compound & case & theory & Mg-N distance [Å] \\
\hline
gaseous Mg(NH2) & name: amidomagnesium & ωB97X-D3(BJ) & 1.900 \\